Simulation summary

Compound & Case & Method & Remark & Thermodynamic transition level ε(+2/0) relative to the valence band maximum of amorphous InGaZnO4 [eV] \\
\hline
near-interface N_O in an a-SiO2/a-InGaZnO4 stack & interface 1, depth 5.5 Å into a-SiO2, 2 silicon neighbors & HISS & one site in one model; not converged with the cell's size; the same calculation in HSE06 missed its lab check & 1.77 \\